Calculated properties

Q: What does r²SCAN+D3(BJ)+SOC give for the Ba2CdB2O6(100) surface (C2/m) (4.2 Å film)?
A: The valence band maximum below the vacuum level is 3.9 eV.

Q: What does HSE06 give for the Mg3SSe2(010) surface (Cc) (12.4 Å film)?
A: The valence band maximum below the vacuum level is 6.8 eV.

Task: estimate the r2SCAN result for the Cu_Ir defect in L12 TaIr3 (Pm-3m) (1 in 24).
Answer: DOS within ~0.4 eV of E_F 0.370 states/eV per atom

Task: estimate the r2SCAN result for Ca3PdAl3Ge2 (P-62m).
Answer: average volume per atom 20 Å³/atom